Simulation summary

We ran GGA-PBEsol on Rh2PtGa (P4/mmm) (at the lattice parameters of Rh2PtSn) and found that its density of states within about 0.2 eV of the Fermi energy is 0.977 states/eV per atom, its mean Fermi speed is 3.521 10⁵ m/s, its intraband plasma frequency ωp (isotropic average) is 5.194 eV, its free-carrier plasma energy in the ab plane is 4.989 eV, its Drude plasma energy ħω_p along the c axis is 5.581 eV and its (ρλ)_avg over directions is 8.215 10⁻¹⁶ Ω m².
When Sc2Rh6B (Fm-3m) (at the lattice parameters of Ti2Rh6B) is calculated with r2SCAN+D3(BJ), the density of states within about 0.2 eV of the Fermi energy is 0.534 states/eV per atom.
When VMo3Ru4 (P-6m2) is calculated with vdW-DF-C09, the density of states within about 0.2 eV of the Fermi energy is 1.109 states/eV per atom, the spin polarization near EF is -2.39 % and the maximum atom-resolved spin moment is 0.543 Bohr magnetons.
We ran rVV10 on Ba2Al3Ag (R-3m) and found that its density of states within about 0.2 eV of the Fermi energy is 0.570 states/eV per atom.
When In3Ga2N4As (R3m) is calculated with r²SCAN, the density of states within about 0.2 eV of the Fermi energy is 0.055 states/eV per atom.
When BaAg3Pb (I4mm) is calculated with HSE, the density of states within about 0.2 eV of the Fermi energy is 0.400 states/eV per atom.
We ran TPSS on W2CuCS2 (P3m1) (at the lattice parameters of Nb2CuCS2) and found that its density of states within about 0.2 eV of the Fermi energy is 0.444 states/eV per atom.
When TiNiPd2 (P4/mmm) is calculated with GGA-PBEsol, the density of states within about 0.2 eV of the Fermi energy is 0.503 states/eV per atom, the mean Fermi speed is 2.087 10⁵ m/s, the Voigt–Reuss–Hill shear modulus is 102.1 GPa, the VRH Young's modulus is 263.4 GPa, the elastic tensor component C11 is 307.8 GPa and the elastic tensor component C12 is 167.0 GPa.